Simulation summary

According to r2SCAN+rVV10//rev-vdW-DF2, the reaction Rh(C2H4)2(acac)* → Rh(CH3C(O)CHC(CH2)O)(C2H4)2* + H* on Rh(111) precovered with 7.6 CO per nm² (1.57 nm² cell, acac: acetylacetonate) (remark: the same calculation in rev-vdW-DF2 missed its lab check on clean surfaces' barriers; the slab's lower magnetic state isn't used) has a reaction barrier measured from the adsorbed reactant of 0.59 eV and a ΔE_TS relative to the clean surface (gas-phase reference for both) of 0.74 eV.
At the rev-vdW-DF2 level, the elementary step *HF → *F + *H on the Al/Ru-terminated (110) surface of RuAl (remark: this method missed its lab check) shows a reaction barrier measured from the adsorbed reactant of 0.19 eV and an E_TS relative to the gas-phase reactant of -0.08 eV.
At the optB88-vdW//rev-vdW-DF2 level, the reaction H2* → 2 H* on Ru(10-15) precovered with 2.4 Me-amd per nm² (1.69 nm² cell, Me-amd: N,N'-dimethylacetamidinate) (remark: the same calculation in rev-vdW-DF2 missed its lab check on clean surfaces' barriers; an adsorbed state may be short-lived; it may split as it lands) shows a reaction barrier measured from the adsorbed reactant of 0.42 eV.
According to RPBE//rev-vdW-DF2, the loss of one H atom from adsorbed Hf(NH)F to the Hf/N-terminated HfN(100) surface, leaving HfNF* and H* (remark: the barrier may be too low, as DFT didn't follow the whole path) has a reaction barrier measured from the adsorbed reactant of 1.21 eV.
At the rev-vdW-DF2 level, the reaction MoH2Cp2* → MoHCp2* + H* on Mo(321) precovered with 10.8 H per nm² (1.67 nm² cell) (remark: this method missed its lab check on clean surfaces' barriers; an adsorbate's ring lies on the surface, and has nearly left its metal) shows a reaction barrier measured from the adsorbed reactant of 0.05 eV.
At the r2SCAN+rVV10//rev-vdW-DF2 level, the decomposition of Rh(CO)2* to Rh(CO)* + CO* on the (110) face of RhAl terminated by both aluminum and rhodium and carrying 11.9 Al adatoms per square nanometer (lateral cell area: 1.01 nm²) (remark: the same calculation in rev-vdW-DF2 missed its lab check on clean surfaces' barriers; the barrier may be too high, as the path starts above the reactants' lowest state) shows a reaction barrier measured from the adsorbed reactant of 0.52 eV and a ΔE_TS relative to the clean surface (gas-phase reference for both) of -0.16 eV.
According to rev-vdW-DF2, the reaction SiH3N(CH3)2* → N(CH3)2* + SiH3* on Si-terminated Mo3Si(110) precovered with 3.7 N(CH3)2 per nm² (lateral cell area: 1.35 nm²) (remark: this method missed its lab check on clean surfaces' barriers; the layer rearranges into a higher form than its reference, and a lower one may exist; the search may have missed a lower arrangement of the layer) has a reaction barrier measured from the adsorbed reactant of 1.39 eV and a ΔE_TS relative to the clean surface (gas-phase reference for both) of 0.82 eV.
At the optB88-vdW//rev-vdW-DF2 level, SiH2I2(ads) → SiH2I(ads) + I(ads) on Me-amd-precovered (3.2 nm⁻²) Co/Si-terminated CoSi(100) (1.56 nm² cell, Me-amd: N,N'-dimethylacetamidinate) (remark: the same calculation in rev-vdW-DF2 missed its lab check on clean surfaces' barriers; it may split as it lands; the layer has a lower arrangement that the search missed; the saddle has no imaginary mode on a rigid slab; the saddle is mainly another motion than the bond's breaking) shows a reaction barrier measured from the adsorbed reactant of 0.50 eV.